Relaxed structures from a DFT study of these cases:
- N on O's site with added H near the interface of amorphous Al2O3 on ZnO(11-20)
- N on O's site near the interface of amorphous Al2O3 on ZnO(11-20)

They can include metastable forms and reference structures, such as a clean host or a free molecule. Learned potentials proposed many of the starting structures, and made any amorphous part.

A periodic cell (Al50NO138Zn64, charge +2, net moment 1 μB), relaxed in HSE06:
253
Lattice="11.2082 0 0 0 10.4233 0 0 0 24.4161" pbc="T T T"
Zn 7.535 2.718 0.228
O 9.652 1.792 0.537
O 3.917 7.179 0.482
Zn 3.814 5.173 0.576
O 7.531 10.065 0.593
Zn 9.523 10.252 0.575
Zn 1.827 2.641 0.729
O 1.831 4.649 0.736
O 7.541 4.61 0.698
O 3.759 2.121 0.796
O 9.433 7.324 0.817
Zn 1.979 7.947 0.78
Zn 7.59 7.957 0.822
O 1.981 9.845 0.792
Zn 3.724 0.11 0.896
Zn 9.279 5.291 0.93
O 6.683 2.093 2.202
Zn 10.314 2.55 2.241
Zn 6.612 5.203 2.244
Zn 4.795 7.816 2.241
Zn 0.999 0.008 2.323
Zn 6.687 0.143 2.304
O 1.01 2 2.343
O 4.696 4.664 2.257
O 6.648 7.208 2.348
O 4.836 9.808 2.305
O 10.346 9.806 2.332
Zn 4.841 2.695 2.37
O 10.373 4.55 2.363
O 1.085 7.201 2.416
Zn 10.441 7.847 2.418
Zn 1.006 5.245 2.462
O 3.864 1.978 3.93
O 9.443 1.979 3.92
Zn 7.575 2.63 3.857
O 7.55 4.605 3.924
Zn 3.842 5.231 3.934
O 3.87 7.211 3.891
O 7.57 9.797 3.907
Zn 3.856 10.413 3.912
Zn 1.983 2.582 3.955
O 1.988 4.563 4.001
Zn 9.425 5.18 3.99
O 9.453 7.166 3.987
Zn 2.006 7.845 4.011
Zn 7.582 7.808 3.962
O 1.976 9.82 3.969
Zn 9.432 10.422 3.951
O 6.675 1.952 5.526
Zn 4.806 2.587 5.544
Zn 10.382 2.572 5.541
Zn 4.795 7.787 5.535
O 4.795 9.767 5.515
Zn 6.665 10.392 5.543
O 1.048 1.959 5.589
O 4.781 4.569 5.553
O 10.389 4.551 5.599
Zn 1.048 5.178 5.614
Zn 6.654 5.195 5.55
O 1.054 7.16 5.61
O 6.664 7.178 5.601
Zn 10.39 7.785 5.591
O 10.347 9.771 5.6
Zn 1.002 10.404 5.558
Zn 7.622 2.553 7.131
Zn 3.784 10.396 7.053
O 9.493 1.925 7.211
O 3.864 1.951 7.176
Zn 1.989 2.567 7.198
O 1.987 4.541 7.238
O 7.609 4.527 7.157
Zn 3.86 5.151 7.185
Zn 9.476 5.152 7.228
O 3.862 7.128 7.166
O 9.476 7.14 7.229
Zn 1.998 7.758 7.215
Zn 7.602 7.757 7.219
O 1.93 9.741 7.176
O 7.581 9.749 7.212
Zn 9.449 10.373 7.24
O 4.682 9.708 8.633
Zn 6.544 10.379 8.733
O 6.705 1.908 8.79
Zn 10.442 2.539 8.805
Zn 4.834 2.553 8.769
O 4.8 4.519 8.831
Zn 6.683 5.111 8.771
Zn 4.83 7.734 8.757
Zn 10.421 7.722 8.823
Zn 1.079 10.357 8.802
O 1.109 1.914 8.878
O 10.419 4.511 8.866
Zn 1.087 5.132 8.875
O 1.091 7.125 8.884
O 6.696 7.083 8.86
O 10.381 9.72 8.915
Zn 3.867 10.378 10.249
O 3.991 1.895 10.449
Zn 7.678 2.464 10.385
O 7.633 4.447 10.361
O 3.958 7.095 10.442
Zn 2.1 7.738 10.431
O 2.038 9.717 10.418
O 9.564 1.816 10.479
Zn 2.107 2.533 10.46
O 2.038 4.517 10.502
Zn 3.913 5.104 10.473
Zn 9.499 5.075 10.514
O 9.494 7.099 10.457
Zn 7.619 7.624 10.535
N 6.709 9.406 10.484
Zn 9.909 10.353 10.658
O 5.551 9.453 11.251
Zn 10.636 2.427 12.048
O 1.309 1.807 12.15
O 6.794 1.825 12.113
Zn 4.863 2.471 12.133
O 10.548 4.386 12.089
Zn 6.788 5.016 12.057
Zn 4.926 7.556 12.071
Zn 10.496 7.596 12.073
O 4.874 4.492 12.18
Zn 1.178 5.121 12.21
O 1.258 7.176 12.216
Zn 1.306 10.256 12.186
O 6.77 6.98 12.332
O 10.596 9.578 12.284
Zn 6.626 10.35 12.664
O 2.889 9.378 13.146
O 8.077 4.155 13.155
O 8.105 9.253 13.195
O 9.323 6.539 13.262
O 9.345 1.552 13.426
O 3.676 1.637 13.457
Al 7.818 2.488 13.457
O 2.451 4.239 13.452
O 3.777 6.774 13.46
Al 7.915 7.532 13.634
Al 2.321 7.757 13.554
Al 2.147 2.49 13.725
Al 9.726 4.838 13.69
Al 4.01 5.029 13.729
Al 9.605 9.918 14.002
Al 3.802 0.054 14.194
O 5.537 10.149 14.335
O 0.557 2.918 14.357
O 0.233 5.575 14.396
O 11.168 0.277 14.624
O 6.789 2.05 14.804
Al 10.408 1.958 14.865
O 4.912 4.257 14.995
O 1.325 8.15 15.01
O 9.834 8.361 14.986
O 9.545 3.713 15.121
Al 11.062 7.107 15.165
Al 1.328 4.383 15.304
O 7.464 7.248 15.303
Al 6.827 0.356 15.423
O 8.585 0.1 15.519
O 2.658 0.222 15.599
Al 1.034 9.833 15.707
O 2.517 2.911 15.77
O 2.781 5.524 15.774
Al 6.126 3.246 15.944
O 4.95 7.76 16.324
O 6.943 4.819 16.394
Al 3.702 4.104 16.487
Al 6.269 6.484 16.491
Al 8.82 7.626 16.487
O 10.242 1.839 16.634
O 10.309 6.608 16.681
Al 10.094 3.591 16.793
Al 3.222 1.498 16.887
O 4.7 2.591 16.895
O 0.46 4.378 16.919
Al 3.499 6.765 17.002
O 6.342 10.421 17.043
Al 9.541 0.204 17.094
O 0.045 9.806 17.201
O 7.269 2.584 17.313
O 4.724 5.482 17.472
O 1.8 6.87 17.735
O 8.966 8.92 17.728
Al 5.065 9.096 17.671
O 3.938 0.027 17.834
O 7.419 6.99 17.777
Al 7.53 4.224 17.92
Al 0.263 5.954 17.993
O 9.271 4.386 18.157
Al 7.025 1.151 18.272
O 2.138 1.539 18.37
O 2.977 4.005 18.392
O 3.963 7.876 18.494
O 8.713 0.768 18.622
Al 11.11 9.037 18.826
Al 7.717 8.326 18.885
Al 1.434 3.069 18.997
Al 4.572 4.535 18.996
O 10.739 7.301 19.135
Al 2.841 0.126 19.196
O 6.321 4.154 19.218
Al 2.412 7.691 19.18
O 6.216 9.245 19.162
O 1.65 9.251 19.307
O 10.956 2.437 19.392
O 0.582 4.779 19.427
Al 10.061 3.972 19.767
O 6.318 1.501 19.949
Al 9.736 1.295 20.071
O 10.419 9.974 20.159
O 8.689 2.825 20.264
O 2.161 6.697 20.516
O 8.182 7.793 20.48
Al 5.728 10.313 20.504
Al 7.019 3.137 20.556
Al 9.809 7.006 20.649
O 3.929 10.329 20.645
O 4.105 4.81 20.669
Al 2.213 4.897 20.73
O 1.938 3.088 20.762
O 9.551 5.262 20.893
O 6.846 4.422 21.771
O 11.028 7.705 21.766
O 6.658 9.676 21.849
O 10.127 1.192 21.928
Al 10.883 9.954 21.933
O 1.388 0.214 21.967
Al 5.236 5.115 22.026
Al 1.683 2.018 22.12
O 5.434 6.873 22.096
Al 7.089 7.81 22.101
Al 1.573 7.167 22.166
Al 3.13 10.148 22.327
O 1.769 5.327 22.385
Al 8.675 4.98 22.488
O 2.915 8.318 22.528
O 3.311 1.599 22.677
O 8.483 6.82 22.732
O 8.778 3.323 23.031
Al 10.117 2.295 23.318
O 0.677 2.772 23.404
O 4.575 4.197 23.414
Al 4.565 7.946 23.387
O 10.155 9.277 23.426
Al 10.195 7.427 23.55
O 6.121 1.597 23.608
Al 4.552 2.422 23.635
O 10.273 5.353 23.595
O 4.514 9.834 23.55
Al 6.352 10.18 23.608
Al 0.805 5.167 23.802
O 6.373 8.25 23.785
O 0.838 7.046 23.917

A periodic cell (Al50NO138Zn64, charge +1), relaxed in HSE06:
253
Lattice="11.2082 0 0 0 10.4233 0 0 0 24.4161" pbc="T T T"
Zn 7.539 2.705 0.247
O 3.937 7.169 0.496
O 9.637 1.751 0.573
Zn 3.824 5.165 0.608
O 7.541 10.052 0.605
Zn 9.53 10.216 0.589
O 1.848 4.641 0.744
O 7.551 4.604 0.714
O 3.762 2.094 0.825
Zn 1.839 2.631 0.773
O 9.459 7.301 0.83
Zn 1.991 7.928 0.779
Zn 7.615 7.937 0.826
O 1.984 9.825 0.809
Zn 3.728 0.087 0.906
Zn 9.3 5.266 0.921
O 6.684 2.083 2.208
Zn 6.692 0.133 2.309
Zn 10.311 2.531 2.254
O 4.705 4.654 2.286
Zn 6.619 5.197 2.256
Zn 4.806 7.809 2.254
O 4.841 9.798 2.318
Zn 1 10.415 2.336
O 1.005 1.982 2.37
Zn 4.846 2.686 2.387
O 10.378 4.532 2.372
O 1.094 7.187 2.419
O 6.659 7.201 2.351
Zn 10.45 7.828 2.434
O 10.349 9.785 2.35
Zn 1.007 5.234 2.461
O 3.858 1.97 3.937
O 9.433 1.966 3.926
Zn 7.569 2.621 3.867
O 7.549 4.595 3.934
Zn 3.839 5.228 3.95
O 3.871 7.205 3.896
O 7.564 9.79 3.917
Zn 3.853 10.406 3.919
Zn 1.982 2.576 3.968
O 1.985 4.558 4.005
Zn 9.422 5.17 3.993
O 9.452 7.155 3.997
Zn 2.007 7.837 4.018
Zn 7.581 7.803 3.972
O 1.974 9.809 3.98
Zn 9.425 10.41 3.961
O 6.66 1.943 5.521
Zn 10.368 2.567 5.544
Zn 4.788 7.784 5.549
O 4.783 9.76 5.517
O 1.031 1.95 5.581
Zn 4.797 2.582 5.553
O 10.382 4.545 5.603
O 4.776 4.562 5.56
Zn 1.039 5.178 5.613
Zn 6.648 5.188 5.558
O 1.047 7.157 5.612
O 6.657 7.169 5.6
Zn 10.382 7.778 5.605
O 10.34 9.762 5.605
Zn 0.994 10.396 5.565
Zn 6.652 10.383 5.56
Zn 7.596 2.535 7.14
Zn 3.773 10.389 7.065
O 3.838 1.946 7.165
O 9.473 1.917 7.198
Zn 1.971 2.566 7.181
O 1.974 4.54 7.234
O 7.599 4.512 7.155
Zn 3.852 5.15 7.192
Zn 9.458 5.147 7.229
O 3.85 7.123 7.168
O 9.463 7.133 7.234
Zn 1.991 7.759 7.223
Zn 7.583 7.753 7.23
O 1.912 9.737 7.182
O 7.569 9.74 7.208
Zn 9.429 10.364 7.243
O 4.684 9.708 8.616
O 1.07 1.91 8.835
O 6.681 1.888 8.774
Zn 4.823 2.519 8.762
Zn 10.405 2.538 8.793
O 4.791 4.491 8.813
Zn 6.669 5.101 8.773
Zn 10.394 7.725 8.837
Zn 4.829 7.751 8.767
Zn 1.053 10.349 8.814
Zn 6.568 10.311 8.806
O 10.401 4.512 8.867
Zn 1.065 5.141 8.863
O 1.064 7.13 8.883
O 6.678 7.06 8.851
O 10.348 9.72 8.923
Zn 3.923 10.337 10.292
O 9.504 1.812 10.446
O 3.967 1.89 10.444
Zn 7.614 2.449 10.381
Zn 2.107 2.548 10.361
O 7.633 4.436 10.35
Zn 3.904 5.099 10.447
O 3.928 7.071 10.412
Zn 2.095 7.742 10.419
O 2.048 9.716 10.399
O 2.015 4.527 10.481
Zn 9.475 5.103 10.507
O 9.467 7.117 10.474
Zn 7.584 7.749 10.494
N 6.87 9.57 10.592
Zn 9.743 10.329 10.645
O 5.45 9.443 11.279
O 1.223 1.816 12.018
Zn 10.549 2.442 11.975
Zn 6.805 5.029 12.037
Zn 4.947 7.642 12.006
Zn 4.866 2.47 12.122
O 10.544 4.399 12.088
O 4.897 4.496 12.116
Zn 10.472 7.625 12.089
Zn 1.281 10.244 12.137
O 6.788 1.906 12.152
Zn 1.169 5.17 12.203
O 1.253 7.219 12.241
O 10.568 9.615 12.256
O 6.764 6.978 12.351
Zn 6.767 10.356 12.468
O 8.085 4.185 13.174
O 2.862 9.44 13.154
O 2.491 4.232 13.343
O 9.322 6.557 13.298
O 8.13 9.25 13.285
O 9.36 1.562 13.443
O 3.614 1.677 13.431
Al 2.08 2.518 13.446
O 3.817 6.794 13.402
Al 7.828 2.517 13.49
Al 2.381 7.793 13.541
Al 4.035 5.038 13.641
Al 7.895 7.537 13.616
Al 9.735 4.86 13.691
Al 9.655 9.954 13.97
Al 3.8 0.111 14.2
O 5.527 10.192 14.317
O 0.662 2.888 14.384
O 0.286 5.547 14.38
O 0.001 0.309 14.619
O 6.867 2.044 14.869
Al 10.46 1.986 14.864
O 4.936 4.194 14.887
O 10.062 8.404 14.905
O 9.587 3.708 15.096
O 1.461 8.16 15.059
Al 0.024 7.086 15.163
Al 6.835 0.314 15.39
Al 1.334 4.334 15.381
O 7.592 7.367 15.375
O 8.604 0.007 15.54
O 2.668 0.28 15.643
O 2.807 5.553 15.686
Al 1.056 9.855 15.717
O 2.493 3.023 16.037
Al 6.202 3.256 15.983
Al 3.819 4.152 16.317
O 6.891 4.898 16.282
O 5.021 7.744 16.336
Al 9.06 7.831 16.299
Al 6.373 6.578 16.453
O 10.202 1.839 16.62
O 10.371 6.681 16.646
Al 9.992 3.59 16.822
Al 3.217 1.574 16.95
O 4.727 2.668 16.945
O 0.365 4.398 16.906
O 6.344 0.092 17.048
Al 3.486 6.746 16.986
Al 9.511 0.22 17.111
O 11.191 9.778 17.21
O 7.325 2.784 17.375
O 4.566 5.38 17.505
O 1.773 6.821 17.72
O 8.8 8.829 17.704
Al 5.057 9.135 17.668
O 3.951 0.075 17.866
Al 7.451 4.61 17.948
Al 0.217 5.923 18.007
O 7.244 6.631 18.023
Al 7.049 1.287 18.231
O 9.219 4.472 18.166
O 3.91 7.902 18.414
O 2.163 1.585 18.467
O 8.699 0.764 18.618
O 2.813 4.146 18.906
Al 7.646 8.135 18.885
Al 11.139 9.043 18.864
Al 1.349 3.061 19.13
Al 4.525 4.526 19.084
O 10.725 7.321 19.132
O 6.191 9.144 19.141
Al 2.858 0.135 19.229
Al 2.39 7.654 19.153
O 6.282 4.199 19.251
O 1.667 9.242 19.308
O 10.884 2.413 19.358
O 0.425 4.767 19.428
Al 9.998 3.975 19.758
O 6.315 1.497 19.916
Al 9.711 1.285 20.093
O 10.415 9.972 20.175
O 8.671 2.802 20.306
Al 7.001 3.155 20.528
O 2.201 6.649 20.491
O 8.188 7.766 20.503
Al 5.761 10.284 20.46
Al 2.334 4.814 20.696
Al 9.823 6.985 20.653
O 3.957 10.31 20.658
O 4.202 4.753 20.814
O 1.776 3.049 20.897
O 9.499 5.259 20.906
O 6.897 4.393 21.813
O 11.053 7.684 21.761
O 6.665 9.665 21.84
O 1.401 0.154 22.007
O 10.149 1.174 21.958
Al 10.891 9.922 21.95
Al 5.309 5.089 22.125
O 5.478 6.848 22.14
Al 1.616 7.121 22.139
Al 7.116 7.798 22.117
Al 1.655 1.954 22.211
Al 3.158 10.116 22.333
O 1.824 5.3 22.372
Al 8.675 4.958 22.5
O 2.954 8.282 22.518
O 3.314 1.569 22.709
O 8.495 6.805 22.771
O 8.813 3.319 23.093
Al 10.123 2.262 23.363
Al 4.589 7.927 23.398
O 10.161 9.243 23.437
O 0.678 2.709 23.505
O 4.639 4.17 23.504
O 6.129 1.575 23.629
O 10.31 5.348 23.595
Al 10.22 7.391 23.555
O 4.526 9.812 23.568
Al 6.364 10.166 23.61
Al 4.559 2.394 23.666
Al 0.847 5.155 23.784
O 6.397 8.254 23.795
O 0.875 7.029 23.903

A periodic cell (Al50HNO138Zn64, charge +4, net moment 2 μB), relaxed in HSE06:
254
Lattice="11.2082 0 0 0 10.4233 0 0 0 24.4161" pbc="T T T"
Zn 7.536 2.698 0.213
O 9.64 1.789 0.536
O 3.911 7.162 0.492
Zn 3.808 5.156 0.578
O 7.537 10.048 0.588
Zn 9.525 10.246 0.57
Zn 1.831 2.625 0.73
O 1.83 4.63 0.744
O 7.549 4.591 0.68
O 3.761 2.102 0.807
O 9.431 7.304 0.821
Zn 1.979 7.933 0.773
Zn 7.592 7.942 0.825
O 1.99 9.832 0.774
Zn 3.733 0.092 0.902
Zn 9.282 5.275 0.938
O 6.686 2.079 2.208
Zn 10.323 2.54 2.228
Zn 6.617 5.186 2.222
Zn 4.8 7.797 2.232
Zn 6.694 0.133 2.284
O 1.016 1.985 2.349
O 4.704 4.65 2.259
O 6.651 7.186 2.35
O 4.849 9.791 2.312
O 10.365 9.793 2.318
Zn 1.015 10.419 2.305
Zn 4.847 2.683 2.369
O 10.385 4.536 2.365
O 1.094 7.188 2.419
Zn 10.454 7.835 2.403
Zn 1.017 5.233 2.462
Zn 7.593 2.627 3.838
O 3.88 1.969 3.949
O 9.456 1.97 3.922
Zn 1.999 2.574 3.942
O 7.565 4.596 3.916
Zn 3.856 5.223 3.925
O 3.885 7.202 3.903
Zn 7.6 7.793 3.939
O 7.599 9.782 3.881
Zn 3.875 10.407 3.905
Zn 9.458 10.416 3.921
O 2.006 4.553 4.004
Zn 9.439 5.173 3.977
O 9.468 7.157 3.985
Zn 2.023 7.838 3.995
O 2.002 9.811 3.962
O 6.69 1.954 5.539
Zn 4.822 2.595 5.541
Zn 10.412 2.575 5.514
Zn 6.668 5.198 5.519
Zn 4.818 7.787 5.519
O 4.826 9.769 5.529
Zn 1.037 10.408 5.533
Zn 6.688 10.403 5.468
O 1.074 1.958 5.602
O 10.411 4.549 5.596
O 4.798 4.573 5.567
Zn 1.068 5.179 5.598
O 1.078 7.16 5.616
O 6.681 7.176 5.598
Zn 10.418 7.784 5.561
O 10.387 9.769 5.578
Zn 3.817 10.406 7.037
Zn 7.66 2.585 7.099
O 9.513 1.937 7.208
O 3.899 1.953 7.211
Zn 2.02 2.584 7.185
O 7.63 4.548 7.154
O 2.016 4.553 7.24
Zn 3.875 5.185 7.169
Zn 9.504 5.166 7.202
O 9.5 7.149 7.221
O 3.899 7.163 7.195
Zn 2.026 7.77 7.194
Zn 7.638 7.76 7.178
O 7.619 9.749 7.16
O 1.981 9.755 7.176
Zn 9.482 10.391 7.179
Zn 6.534 0.062 8.515
Zn 6.687 5.118 8.73
O 4.749 9.762 8.703
Zn 1.073 10.386 8.746
O 6.73 1.952 8.816
Zn 4.852 2.617 8.773
Zn 10.471 2.567 8.772
Zn 10.472 7.739 8.778
Zn 4.841 7.766 8.775
O 1.135 1.934 8.889
O 10.448 4.53 8.854
O 4.811 4.571 8.852
Zn 1.112 5.162 8.851
O 6.703 7.118 8.854
O 1.138 7.15 8.889
O 10.406 9.734 8.864
Zn 3.72 0.108 10.108
Zn 7.705 2.543 10.394
O 7.644 4.55 10.378
O 9.568 7.104 10.426
Zn 2.131 7.765 10.431
O 2.004 9.743 10.41
O 9.577 1.867 10.479
O 4 1.971 10.477
Zn 2.088 2.592 10.471
O 2.056 4.565 10.503
Zn 3.917 5.149 10.478
Zn 9.568 5.056 10.512
O 4.012 7.165 10.499
Zn 7.67 7.311 10.476
N 6.953 9.506 10.504
Zn 9.968 10.418 10.565
O 5.908 9.566 11.187
Zn 10.552 7.592 12.04
O 6.784 1.947 12.138
Zn 10.665 2.416 12.053
O 10.586 4.362 12.081
Zn 6.8 5.025 12.113
O 1.334 1.809 12.163
Zn 4.811 2.616 12.17
O 4.865 4.62 12.247
Zn 1.198 5.133 12.21
O 1.279 7.199 12.215
Zn 4.958 7.346 12.157
H 8.232 9.28 12.172
O 10.511 9.603 12.249
Zn 1.296 10.274 12.188
O 6.855 7.059 12.335
Zn 6.366 0.211 12.809
O 9.337 6.483 13.143
O 8.029 9.335 13.114
O 8.107 4.17 13.16
O 2.856 9.41 13.168
O 9.345 1.52 13.44
O 3.7 1.639 13.477
Al 7.854 2.522 13.518
O 2.446 4.236 13.45
O 3.75 6.814 13.548
Al 2.294 7.793 13.578
Al 9.767 4.815 13.675
Al 8.05 7.502 13.732
Al 2.161 2.492 13.767
Al 3.943 5.074 13.87
Al 9.637 9.986 13.992
Al 3.756 0.062 14.242
O 0.545 2.924 14.339
O 0.212 5.585 14.387
O 5.499 10.135 14.414
O 11.177 0.27 14.635
O 6.782 2.029 14.812
O 9.699 8.304 14.771
Al 10.419 1.961 14.878
O 4.916 4.23 15.024
O 1.254 8.166 15.007
O 9.53 3.676 15.108
Al 10.996 7.125 15.13
Al 1.304 4.385 15.304
O 7.436 7.189 15.324
O 8.551 0.045 15.483
Al 6.807 0.371 15.508
O 2.63 0.218 15.632
O 2.804 5.498 15.733
O 2.494 2.894 15.759
Al 1.021 9.832 15.75
Al 6.112 3.221 15.977
O 4.938 7.734 16.341
O 6.943 4.779 16.429
Al 3.682 4.06 16.52
Al 6.217 6.421 16.535
O 10.205 1.806 16.63
O 10.271 6.644 16.65
Al 8.721 7.533 16.581
Al 10.069 3.565 16.803
Al 3.21 1.466 16.933
O 4.683 2.538 16.888
O 0.418 4.395 16.884
Al 3.49 6.746 17.018
Al 9.495 0.168 17.108
O 6.322 10.402 17.099
O 11.193 9.758 17.198
O 7.256 2.534 17.321
O 4.713 5.452 17.476
O 1.788 6.842 17.72
O 8.876 8.9 17.699
Al 5.04 9.063 17.714
O 7.378 6.949 17.811
O 3.908 10.412 17.855
Al 7.52 4.168 17.959
Al 0.239 5.943 17.993
O 9.259 4.38 18.152
Al 7.008 1.129 18.332
O 2.118 1.513 18.395
O 2.977 3.965 18.363
O 3.95 7.827 18.511
O 8.698 0.735 18.636
Al 7.678 8.309 18.918
Al 11.111 9.014 18.851
Al 1.422 3.047 19.027
Al 4.558 4.511 19.017
O 10.706 7.281 19.121
Al 2.825 0.103 19.234
O 6.295 4.105 19.233
Al 2.394 7.655 19.188
O 6.18 9.214 19.195
O 1.641 9.22 19.295
O 10.94 2.421 19.382
O 0.571 4.755 19.405
Al 10.05 3.957 19.771
O 6.303 1.475 19.988
Al 9.728 1.279 20.081
O 8.666 2.811 20.233
O 10.408 9.957 20.158
O 2.125 6.672 20.523
O 8.172 7.773 20.489
Al 5.708 10.288 20.545
Al 7.008 3.114 20.6
O 4.083 4.8 20.676
Al 9.794 6.987 20.666
O 3.913 10.305 20.666
O 1.927 3.079 20.774
Al 2.204 4.884 20.769
O 9.547 5.242 20.897
O 6.834 4.421 21.779
O 11.022 7.699 21.762
O 10.123 1.179 21.921
O 6.663 9.652 21.864
Al 10.876 9.935 21.937
O 1.381 0.197 21.956
Al 5.223 5.106 22.039
Al 1.675 1.998 22.134
O 5.422 6.862 22.101
Al 7.081 7.789 22.12
Al 1.558 7.155 22.184
O 1.77 5.317 22.411
Al 3.114 10.128 22.355
Al 8.673 4.964 22.503
O 2.902 8.298 22.54
O 3.3 1.579 22.692
O 8.49 6.808 22.732
O 8.761 3.291 22.997
Al 10.109 2.284 23.314
O 0.669 2.756 23.41
O 4.564 4.178 23.417
Al 4.558 7.928 23.397
O 10.151 9.265 23.429
O 6.116 1.58 23.607
Al 4.547 2.404 23.642
O 10.263 5.319 23.598
Al 10.185 7.419 23.556
O 4.513 9.814 23.554
Al 6.351 10.161 23.615
Al 0.793 5.147 23.818
O 6.366 8.226 23.799
O 0.817 7.029 23.927
